Calculated properties

Formula  Symmetry  Method  Result  measured
Ba<sub>3</sub>Sn<sub>2</sub>  No. 96  r²SCAN+rVV10  density 5.49 g/cm³; energy above competing phases -14 meV/atom; cohesive energy 3.56 eV/atom  -
thorium silicate (ThSiO<sub>4</sub>)  No. 141  DFT-r2SCAN  density 6.65 g/cm³; energy above competing phases -20 meV/atom; cohesive energy 7.26 eV/atom  density = 6.7 g/cm³ (tetragonal, 298 K)
calcium fluoride (CaF<sub>2</sub>)  No. 62  DFT-r2SCAN  density 3.52 g/cm³; energy above competing phases 35 meV/atom; cohesive energy 5.49 eV/atom  CaF2 (Fm-3m): cohesive energy = 1548 kJ/mol; CaF2 (cubic, Fm-3m): density = 3.18 g/cm³ (293 K)
MnFeCo<sub>2</sub>  No. 123  OFR2  density 8.43 g/cm³; states at Fermi level 0.35 per eV per atom  -
PuSbTe  No. 129  DFT-r2SCAN  density 9.36 g/cm³; energy above competing phases -85 meV/atom; cohesive energy 3.84 eV/atom; states at Fermi level 0.15 per eV per atom  -
Na<sub>5</sub>AuAs<sub>2</sub>  No. 194  r²SCAN+rVV10  density 3.95 g/cm³; energy above competing phases 9 meV/atom; cohesive energy 2.50 eV/atom  -
SmAgSe2  P-421m  DFT-r2SCAN  density 6.70 g/cm³; energy above competing phases -6 meV/atom  -
Tl<sub>4</sub>Bi  No. 166  DFT-r2SCAN  density 11.11 g/cm³; energy above competing phases 54 meV/atom; cohesive energy 2.09 eV/atom; states at Fermi level 0.49 per eV per atom  -
RaIn<sub>2</sub>P<sub>2</sub>  No. 194  r²SCAN+rVV10  density 6.00 g/cm³; energy above competing phases 33 meV/atom; cohesive energy 3.50 eV/atom  -
Sr2Ti2As2OF2  I4/mmm  DFT-r2SCAN  density 4.93 g/cm³; energy above competing phases -31 meV/atom; cohesive energy 5.23 eV/atom  -
Gd<sub>2</sub>Ni<sub>2</sub>Cl  No. 187  r²SCAN+rVV10  density 7.38 g/cm³; energy above competing phases 22 meV/atom; cohesive energy 4.88 eV/atom; states at Fermi level 0.81 per eV per atom  -
Li<sub>4</sub>SrAl  No. 191  DFT-r2SCAN  density 1.65 g/cm³; energy above competing phases 40 meV/atom; cohesive energy 2.00 eV/atom; states at Fermi level 0.55 per eV per atom  -
RbAu<sub>4</sub>Bi<sub>4</sub>  No. 137  r²SCAN+rVV10  density 11.25 g/cm³; energy above competing phases 16 meV/atom; cohesive energy 3.00 eV/atom; states at Fermi level 0.27 per eV per atom  -
Mg<sub>2</sub>CoTa<sub>2</sub>O<sub>8</sub>  No. 15  DFT-r2SCAN  density 6.91 g/cm³; energy above competing phases 40 meV/atom; cohesive energy 6.38 eV/atom  -
Zn<sub>3</sub>In<sub>2</sub>Te<sub>6</sub>  No. 8  DFT-r2SCAN  density 5.58 g/cm³; energy above competing phases 14 meV/atom; cohesive energy 2.59 eV/atom  -
Co(VO)2(PO4)2  P21/c  r²SCAN+U  density 3.72 g/cm³; energy above competing phases -30 meV/atom  -
HfFe6Ge6-type GdMn<sub>6</sub>Ge<sub>6</sub>  -  DFT-r2SCAN  density 8.08 g/cm³; energy above competing phases 45 meV/atom; cohesive energy 3.86 eV/atom; states at Fermi level 0.30 per eV per atom  -
Pd<sub>8</sub>Sn<sub>2</sub>Ge  No. 123  DFT-r2SCAN  density 10.90 g/cm³; energy above competing phases 1 meV/atom; cohesive energy 4.43 eV/atom; states at Fermi level 0.17 per eV per atom  -
A15 niobium-tin  -  DFT-PBEsol  density 9.08 g/cm³; energy above competing phases -63 meV/atom; states at Fermi level 1.86 per eV per atom  density = 8.92 g/cm³
AgHg<sub>2</sub>BS<sub>4</sub>  No. 31  DFT-r2SCAN  density 6.46 g/cm³; energy above competing phases 29 meV/atom; cohesive energy 3.00 eV/atom  -
BaPb<sub>6</sub>Sn<sub>2</sub>  No. 71  DFT-r2SCAN  density 9.16 g/cm³; energy above competing phases 113 meV/atom; cohesive energy 2.95 eV/atom; states at Fermi level 0.60 per eV per atom  -
Pd<sub>2</sub>CuCd  No. 139  DFT-r2SCAN  density 10.68 g/cm³; energy above competing phases 19 meV/atom; cohesive energy 3.58 eV/atom; states at Fermi level 0.23 per eV per atom  -
CaSbS<sub>2</sub>F  No. 129  optB86b-vdW  density 4.00 g/cm³; energy above competing phases 10 meV/atom; states at Fermi level 0.01 per eV per atom  -
CuHg<sub>2</sub>GaSe<sub>4</sub>  No. 82  r²SCAN+rVV10  density 7.07 g/cm³; energy above competing phases 10 meV/atom; cohesive energy 2.83 eV/atom  -